Within optPBE-vdW, the (110) facet of ScInZnSe₃ (Cmcm, #63) (11.2 Å thin film) (remark: doubtful: it includes the strain energy of another functional's geometry) is found to have an E_surf of 0.49 J m-2.
Within TM, Pt₃Ag₅ (P4/mmm, #123) (remark: doubtful) is found to have a mean density of states in a window of roughly ±0.4 eV centred on EF of 0.729 states/eV per atom.
Within LDA, the (311) surface of L12 AuCu3 (Pm-3m) (5.6 Å film) (remark: doubtful) is found to have a mean density of states in a window of roughly ±0.2 eV centred on EF of 0.373 states/eV per atom.
The (112̄0) facet of SrPtSb (P6̄m2, #187) (4.5 Å thin film) was studied in HSE06 (remark: doubtful: it includes the strain energy of another functional's geometry), where its E_surf equals 0.73 J m-2.
A neutral Sc vacancy in ScMnAlS4 (Imma) (28-atom cell) was studied in r²SCAN+rVV10, where its computed max. energy gap near EF equals 0.296 eV and its computed highest occupied to lowest unoccupied eigenvalue gap equals 0.000 eV.
A neutral Ni vacancy (next to 8 Co, 2 Cu and 2 Ni) in Co6Ni3Cu (Amm2) (30-atom cell, from the pure elements) was studied in PBEsol, where its formation enthalpy equals 1.85 eV.
Sn substituting for Si (site 1 of 3) in Fe4TiSi3 (P4/mmm) (1 in 12) was studied in HSE06, where its computed max. energy gap near EF equals 1.101 eV and its computed highest occupied to lowest unoccupied eigenvalue gap equals 1.101 eV.
Within PBEsol, a neutral S-on-Se antisite (SSe) (site 1 of 3) in ordered Pb₄SnS₂.₅Se₂.₅ (P1̄, #2) (40 atoms per supercell) is found to have an average outward movement of the atoms coordinating the defect site of -0.055 Å and a largest host-atom relaxation distance of 0.059 Å.
Sc3Zn4Si2 (P-62m) was studied in MACE-MPA-0 (machine-learned potential), where its Hill shear modulus equals 60.79 GPa, its isotropic Young's modulus in the Voigt–Reuss–Hill (VRH) scheme equals 148.1 GPa, its stiffness matrix element C11 equals 143.3 GPa, its stiffness matrix element C12 equals 39.55 GPa, its stiffness matrix element C13 equals 64.99 GPa and its stiffness matrix element C33 equals 175.0 GPa.
Sc at the Ru position (ScRu) in FeSi-type RuSi (P2₁3, #198) (site fraction 1/16) was studied in EV93, where its computed highest occupied to lowest unoccupied eigenvalue gap equals 0.000 eV.
Within SevenNet-0 (machine-learned potential), Mg₅MnS₆ (C2/m, #12) is found to have a B0 of 67 GPa.
Within r2SCAN, Mg2Zn3S4O (C2) is found to have a polycrystalline transverse sound velocity of 2.974 km/s and a Debye temperature from elastic constants of 375.2 K.
Within SevenNet-0 (machine-learned potential), Mg₄CeNdSi₄ (I4/mmm, #139) is found to have a Hill shear modulus of 31.63 GPa, an isotropic Young's modulus in the Voigt–Reuss–Hill (VRH) scheme of 83.73 GPa, a frequency of the highest optical mode at Γ in the computed cell of 421.4 cm⁻¹, an energy relative to the composition-weighted average of Mg₂CeSi₂ and Mg₂NdSi₂ in their P4/mmm forms of -0.055 meV per atom, a Poisson's ratio from the Hill-averaged bulk and shear moduli of 0.324 and a polycrystalline longitudinal sound velocity of 5.562 km/s.
Within optB88-vdW, the (001) surface of La3IrPt (C2/m) (9.4 Å film) is found to have a work function Φ of 1.65 eV.
Zn at the In position (ZnIn) (site 4 of 4) in Ca₂LaIn₉ (P4/mmm, #123) (site fraction 1/18) was studied in r2SCAN, where its cell parameter a equals 4.706 Å, its cell length c equals 13.98 Å, its avg. dopant–NN distance (12 neighbors) equals 3.286 Å and its volumetric strain based on volume per atom equals -1.239 %.
Within PBEsol, a neutral Se-on-Pb antisite (SePb) (site 1 of 2) in Pb₆Se₅Te (C2/m, #12) (36 atoms per supercell, pure elements as reference) (remark: doubtful) is found to have a formation enthalpy of 1.81 eV.